compound & method & remark & lg(k_fwd/s⁻¹) at 200 °C & lg(k_fwd/s⁻¹) at 300 °C & lg(k_fwd/s⁻¹) at 400 °C \\
\hline
surface step CpAlH2(a) → CpAlH(a) + H(a) on a RuAl(110) slab terminated by both Al and Ru & harmonic transition-state theory on rev-vdW-DF2 & this method missed its lab check on barriers; an adsorbate's ring lies on the surface, and has nearly left its metal & 12.0 & 12.2 & 12.4 \\